First-principles data

## clean Mo(110) vs. a-Si3N4, σ(NH2) = 4.3 nm⁻², σ(NH) = 4.3 nm⁻², initial uptake of Mo(CO)6 after the inhibitor butanoic acid (100 Pa; a full layer wherever it stays), precursor gas at 10 Pa
transition-state theory on optB88-vdW//r²SCAN+rVV10 (no better than guessing on published processes) results
remark: r2SCAN+rVV10 missed its lab check on sticking probabilities; first steps on ideal surfaces, not a film's selectivity; one patch of a glass that a learned potential made; the slab has a lower form; this approach missed its lab check on selectivity; uptake on Mo(110) is rough
log10 of the uptake rate on Mo(110) over that on Si3N4 (150 °C): -9.4